Simulation summary

crystal & symmetry & case & theory & remark & result \\
\hline
CdMo$_{3}$ & Pm$\bar{3}$n & - & r2SCAN+D3(BJ)-ATM+SOC & doubtful: the average over energy may be far from the value at the Fermi level itself, and can even change the other way & density of states within about 0.4 eV of the Fermi level 0.603 states/eV per atom \\
PtRh$_{3}$ & I4/mmm & - & DFT (LDA) & - & density of states within about 0.4 eV of the Fermi level 1.533 states/eV per atom \\
ZnMnSr$_{2}$O$_{2}$Se$_{2}$ & P3m1 & - & rSCAN & - & largest spin moment on one atom 4.265 μB \\
ZrHfCN & P$\bar{6}$m2 & superlattice with 2/2 periodicity & DFT-PBEsol & - & volume 12 Å³ per atom \\
MgSiAsP & I2$_{1}$2$_{1}$2$_{1}$ & superlattice with 1/1 periodicity & SCAN+rVV10 & - & hole mass (harmonic mean over directions) 0.317 m_e \\
Nb$_{2}$Ti$_{2}$MoWCo$_{2}$ & Pma2, no. 28 & 2 + 2 superlattice & PET-OMat-S (machine-learned potential) & - & volume 15 Å³ per atom \\
AgPtRh & P2/m & superlattice with 1/1 periodicity & DFT-HSE06 & - & energy of formation 0.1 eV per atom \\
PbSnTi$_{6}$ & Pm$\bar{3}$ & superlattice with 1/1 periodicity & rMS-RPBEl & - & density of states within about 0.4 eV of the Fermi level 1.450 states/eV per atom \\